DFT results

Task: estimate the r²SCAN+rVV10 result for orthorhombic CuZnBi [Cmcm].
Answer: volume per atom 20.0 A^3/atom